Simulation summary

When adsorbed N(CH3)2 on Ir(111) is calculated with rev-vdW-DF2, the net charge of the adsorbed species by Bader analysis is -0.14 e, the ΔΦ (after minus before adsorption) at one adsorbate per 1.03 nm² is -1.00 eV and the largest harmonic frequency of the adsorbed species is 2986 cm⁻¹. When CH2CNHCH2 adsorbed on Co(0001) is calculated with rev-vdW-DF2, the net charge of the adsorbed species by Bader analysis is -0.65 e, the ΔΦ (after minus before adsorption) at one adsorbate per 0.85 nm² is -1.09 eV and the largest harmonic frequency of the adsorbed species is 3338 cm⁻¹. When HfCp(NMe2)3 adsorbed on bare monoclinic WO3(001) (molecularly adsorbed at 0.92 per nm²) is calculated with r²SCAN+rVV10 (remark: the gap nearly closes, so it's sensitive to the cell and method), the net charge of the adsorbed species by Bader partitioning is 0.89 e, the change in vacuum level on adsorption is -2.06 eV and the modulus of the adsorbate's Hirshfeld-projected spin magnetic moment is 0.99 Bohr magnetons. We ran rev-vdW-DF2 on cyclo[C(CH3)(SiI2)CHCHCHCH] adsorbed on Sc/Si-terminated ScSi(010) (axes c < a < b) (remark: a pose with a barely broken bond is lower; some starts fell apart, so it may be short-lived) and found that its net charge of the adsorbed species by Bader analysis is -0.91 e, its ΔΦ (after minus before adsorption) at one adsorbate per 1.16 nm² is 0.31 eV and its largest harmonic frequency of the adsorbed species is 3122 cm⁻¹. We ran rev-vdW-DF2 on Ru(CO)(ads) on CO-precovered Ru(0001) with a CO areal density of 7.9 × 10^14 cm⁻² (slab cell with a surface area of 1.02 nm²) (remark: an adsorbed state may be short-lived) and found that its net charge of the adsorbed species by Bader analysis is -0.09 e, its work function shift upon adsorption is 0.02 eV and its largest harmonic frequency of the adsorbed species is 1800 cm⁻¹. We ran r²SCAN+rVV10 on AlCl3 adsorbed on Si0.5Ge0.5(100), with OH on each dimer's Si and H on its Ge, on alternate sides of the row (coverage 0.82 per nm², intact) (remark: one random arrangement of the alloy) and found that its net charge of the adsorbed species by Bader partitioning is 0.00 e and its change in vacuum level on adsorption is 0.91 eV. We ran r²SCAN+rVV10 on BMe3 adsorbed on a free monolayer of MoS2 (molecularly adsorbed at 0.72 per nm²) and found that its net charge of the adsorbed species by Bader partitioning is -0.01 e and its change in vacuum level on adsorption is -0.08 eV. When SiH2Cl2 adsorbed on Ni-terminated δ-Ni2Si(100) (axes b < a < c) precovered with 2.9 PF3 per nm² (1.05 nm² cell) is calculated with rev-vdW-DF2 (remark: the layer rearranges into a higher form than its reference, and a lower one may exist; it may split as it lands), the net charge of the adsorbed species by Bader analysis is -0.05 e, the work function shift upon adsorption is -0.04 eV and the largest harmonic frequency of the adsorbed species is 1705 cm⁻¹. When Ta((CH3)3CN) adsorbed on Si-terminated TaSi2(10-12) is calculated with rev-vdW-DF2, the net charge of the adsorbed species by Bader analysis is -0.29 e, the ΔΦ (after minus before adsorption) at one adsorbate per 1.53 nm² is -1.11 eV and the largest harmonic frequency of the adsorbed species is 3011 cm⁻¹. When atomic Cl adsorbed on Ni/Si-terminated NiSi(111) precovered with 6.9 Cl per nm² (slab cell with a surface area of 1.16 nm²) is calculated with rev-vdW-DF2 (remark: the layer rearranges into a higher form than its reference, and a lower one may exist), the net charge of the adsorbed species by Bader analysis is -0.70 e, the work function shift upon adsorption is 0.00 eV and the largest harmonic frequency of the adsorbed species is 335 cm⁻¹. When Zr(NEtMe)4 adsorbed on dried amorphous SiO2, with strained, exposed Si and 1.4 free OH per nm² (molecularly adsorbed at 0.69 per nm²) is calculated with r²SCAN+rVV10 (remark: one small patch, and a learned potential made the glass; the surface is metastable, as it has a lower form; at best metastable, as a reacted form is lower in r2SCAN+rVV10), the net charge of the adsorbed species by Bader partitioning is 0.07 e and the change in vacuum level on adsorption is -0.90 eV. We ran r²SCAN+rVV10 on hexafluorobutadiene adsorbed on Mo(110), with half a layer of O in threefold hollows (2×1) (molecularly adsorbed at 0.89 per nm²) (remark: a bond of the surface opens) and found that its net charge of the adsorbed species by Bader partitioning is -1.02 e and its Δφ upon adsorption is 0.37 eV. We ran rev-vdW-DF2 on the SiH2CH3/TiSi(210) adsorption system (Si-terminated surface, crystal axes chosen so that b < c < a) and found that its net charge of the adsorbed species by Bader analysis is -0.37 e, its ΔΦ (after minus before adsorption) at one adsorbate per 0.97 nm² is -0.55 eV and its largest harmonic frequency of the adsorbed species is 3037 cm⁻¹. When SiH2Cl adsorbed on Si-terminated C54-TiSi2(111) precovered with 17.6 Ti per nm² (1.36 nm² cell) is calculated with rev-vdW-DF2 (remark: the program warned about an electronic state; an adsorbed state may be short-lived), the net charge of the adsorbed species by Bader analysis is -1.49 e, the work function shift upon adsorption is 0.28 eV and the largest harmonic frequency of the adsorbed species is 1724 cm⁻¹. We ran r²SCAN+rVV10 on benzaldehyde adsorbed on bare RuO2(110) (molecularly adsorbed at 0.85 per nm²) (remark: the slab's magnetism is unchecked; the slab's magnetism is probably much exaggerated) and found that its net charge of the adsorbed species by Bader partitioning is 0.14 e, its Δφ upon adsorption is -1.10 eV and its modulus of the adsorbate's Hirshfeld-projected spin magnetic moment is 0.01 Bohr magnetons. We ran rev-vdW-DF2 on CH2C(C)CH2 adspecies on the Al termination of Al3Ta(110) and found that its net charge of the adsorbed species by Bader analysis is -2.75 e, its ΔΦ (after minus before adsorption) at one adsorbate per 1.4 nm² is 0.14 eV and its largest harmonic frequency of the adsorbed species is 3030 cm⁻¹. We ran rev-vdW-DF2 on ScHCl2 adsorbed on the Al/Sc termination of Al3Sc(111) and found that its net charge of the adsorbed species by Bader analysis is -0.79 e, its ΔΦ (after minus before adsorption) at one adsorbate per 1.16 nm² is 0.03 eV and its largest harmonic frequency of the adsorbed species is 1059 cm⁻¹. We ran r²SCAN+rVV10 on benzene adsorbed on bare monoclinic ZrO2(-111) (coverage 0.75 per nm², intact) and found that its net charge of the adsorbed species by Bader partitioning is 0.05 e and its change in vacuum level on adsorption is -0.43 eV. When SiCl2 on clean Si(100)-p(2×2) with buckled dimers (molecularly adsorbed at 0.85 per nm²) is calculated with r²SCAN+rVV10 (remark: at best metastable, as a reacted form is lower in r2SCAN+rVV10), the net charge of the adsorbed species by Bader partitioning is -0.14 e and the change in vacuum level on adsorption is 0.07 eV. We ran r²SCAN+rVV10 on EtSH adsorbed on bare Rh(111) (coverage 1.01 per nm², intact) (remark: at best metastable, as a reacted form is lower in r2SCAN+rVV10) and found that its net charge of the adsorbed species by Bader partitioning is 0.14 e and its Δφ upon adsorption is -1.18 eV. We ran rev-vdW-DF2 on MoN(CO)3/β-Mo2N(001) (mixed Mo/N termination) and found that its net charge of the adsorbed species by Bader analysis is -2.46 e, its ΔΦ (after minus before adsorption) at one adsorbate per 1.08 nm² is 0.95 eV and its largest harmonic frequency of the adsorbed species is 1946 cm⁻¹. When SiMe2(NMe2)2 adsorbed on hydroxylated wurtzite ZnO(10-10), with 3.0 terminal OH, 3.0 bridging OH and 3.0 H2O per nm² (molecularly adsorbed at 0.75 per nm²) is calculated with r²SCAN+rVV10, the net charge of the adsorbed species by Bader partitioning is 0.08 e and the change in vacuum level on adsorption is -0.69 eV. We ran rev-vdW-DF2 on atomic phosphorus adsorbed on IrAl(110) exposing both Al and Ir atoms and found that its net charge of the adsorbed species by Bader analysis is -0.07 e, its ΔΦ (after minus before adsorption) at one adsorbate per 1.02 nm² is -0.06 eV and its largest harmonic frequency of the adsorbed species is 365 cm⁻¹. We ran rev-vdW-DF2 on SiH2I adspecies on the Si termination of Mo3Si(110) (remark: some starts fell apart, so it may be short-lived) and found that its net charge of the adsorbed species by Bader analysis is -0.22 e, its ΔΦ (after minus before adsorption) at one adsorbate per 1.35 nm² is 0.13 eV and its largest harmonic frequency of the adsorbed species is 2088 cm⁻¹. We ran r²SCAN+rVV10 on SiH2(NHtBu)2 adsorbed on bare monoclinic HfO2(-111) (molecularly adsorbed at 0.76 per nm²) (remark: at best metastable, as a reacted form is lower in r2SCAN+rVV10) and found that its net charge of the adsorbed species by Bader partitioning is 0.22 e and its change in vacuum level on adsorption is -0.75 eV. We ran r²SCAN+rVV10 on H2O2 on substrate-free graphene (molecularly adsorbed at 0.77 per nm²) and found that its net charge of the adsorbed species by Bader partitioning is -0.02 e and its Δφ upon adsorption is 0.13 eV. When HF adsorbed on bare Ta(110) (coverage 0.81 per nm², intact) is calculated with r²SCAN+rVV10 (remark: at best metastable, as a reacted form is lower in r2SCAN+rVV10), the net charge of the adsorbed species by Bader partitioning is -0.18 e and the Δφ upon adsorption is -0.05 eV. We ran r²SCAN+rVV10 on SiH4 adsorbed on Cu(100), with half a layer of Cl in fourfold hollows (c(2×2)) (molecularly adsorbed at 0.99 per nm²) and found that its net charge of the adsorbed species by Bader partitioning is 0.00 e and its Δφ upon adsorption is 0.01 eV. When SiMe3F adsorbed on bare NiAl(110) (molecularly adsorbed at 1.08 per nm²) is calculated with r²SCAN+rVV10, the net charge of the adsorbed species by Bader partitioning is -0.10 e and the Δφ upon adsorption is -1.27 eV. We ran r²SCAN+rVV10 on SiF2 adsorbed on bare TiN(100) (coverage 0.86 per nm², intact) and found that its net charge of the adsorbed species by Bader partitioning is -0.03 e and its Δφ upon adsorption is 0.71 eV. We ran r²SCAN+rVV10 on ZrCl4 adsorbed on bare bixbyite Y2O3(111) (coverage 0.52 per nm², intact) and found that its net charge of the adsorbed species by Bader partitioning is -0.40 e and its change in vacuum level on adsorption is 0.49 eV. We ran rev-vdW-DF2 on Ti(CH3C(CH2)CH3)F3 adsorbed on Al-terminated γ-TiAl(110) and found that its net charge of the adsorbed species by Bader analysis is -1.86 e, its ΔΦ (after minus before adsorption) at one adsorbate per 1.37 nm² is -0.03 eV and its largest harmonic frequency of the adsorbed species is 3021 cm⁻¹.